Within DFT-LDA, Mg7O8Sn in R-3m is found to have a mean electron mass of 0.84 electron masses.
ordered Cs2Rb2Zn0.5Hg0.5Bi2 in C2/m (at a pressure of 1.5 GPa) was studied in r2SCAN+D3(BJ), where its mean electron mass equals 0.26 electron masses.
CS2 in Cmce (at 2 GPa) was studied in r2SCAN+D3(BJ) (remark: doubtful), where its mean electron mass equals 1.08 electron masses.
Within DFT (PBEsol), wolframite InNbO4 (under biaxial strain of -2% in the (001) plane) is found to have a mean electron mass of 1.19 electron masses.
Within r2SCAN meta-GGA, delafossite CuLaO2 ((11-20) in-plane biaxial strain of +3%, no out-of-plane cell relaxation) is found to have a mean electron mass of 0.85 electron masses.
At2Cl2Cs2Sn in I4/mmm was studied in r2SCAN meta-GGA, where its mean electron mass equals 0.29 electron masses.
Within r2SCAN meta-GGA, Al5As3Ga2P4 in R3m (under biaxial strain of +0.5% in the (10-10) plane) (remark: doubtful) is found to have a mean electron mass of 0.35 electron masses.
MgO6SrTaY in F-43m was studied in rMS-RPBEl, where its mean electron mass equals 0.80 electron masses.
Al2Ge2O7 in C2/c was studied in DFT-LDA, where its mean electron mass equals 0.39 electron masses.
La2Ti2O7 in P21 was studied in SCAN+rVV10, where its mean electron mass equals 1.56 electron masses.
Mo2W2S7Te in P3m1 was studied in OFR2, where its mean electron mass equals 0.45 electron masses.
C2H9N11O8 in C2/c (at a pressure of 2 GPa) was studied in DFT-LDA, where its mean electron mass equals 4.95 electron masses.